BaN2F (Pmmn) / DFT (r2SCAN) / average partial charge on barium by Bader partitioning: 1.65 e / average partial charge on nitrogen by Bader partitioning: -0.40 e / average partial charge on fluorine by Bader partitioning: -0.85 e